DFT results

At the HISS level, Ni8As2P (C2/m) (-0.8% biaxial strain in the (001) plane) shows an electronic density of states near the Fermi level (within about 0.4 eV) of 0.289 states/eV per atom.
At the HSE level, Ca2 Cr3 Ni3 P6 Sr1 (F222, #22) (under 3 GPa pressure) shows an electronic density of states near the Fermi level (within about 0.4 eV) of 0.335 states/eV per atom.
According to DFT-LDA, Cd2HfZrN4 (cadmium hafnium zirconium nitride) (Cmmm, #65) has an electronic density of states near the Fermi level (within about 0.4 eV) of 0.236 states/eV per atom.
According to rev-vdW-DF2, Mn5Al6 (Immm) has an electronic density of states near the Fermi level (within about 0.4 eV) of 0.756 states/eV per atom, a spin polarisation near the Fermi level of -41.93 % and a largest local magnetic moment (spin contribution) of 2.448 μ_B.